First-principles data

## indium zinc oxide (amorphous, 5 In per 1 Zn), O atom (neighbours In at 2.18 Å (which has 6 O), In at 2.19 Å (5 O), In at 2.21 Å (5 O), In at 2.36 Å (5 O); 3.35 Å from the defect) at an O vacancy holding one H (charge +1; as H on metal; the missing O was bonded to 1 In and 2 Zn; nearest metals Zn at 1.8 Å, Zn at 1.9 Å, In at 2.0 Å, In at 3.2 Å and In at 3.7 Å)
r2SCAN results
remark: not checked against measurements; a learned potential made the glass; without the cell's charged background, about 0.2 eV higher per unit of positive charge; with the core hole its sign may differ
initial-state chemical shift of the O 1s binding energy from its mean in the defect-free film: 0.44 eV
initial-state chemical shift of the O 1s XPS binding energy from the same atom's defect-free value: 0.33 eV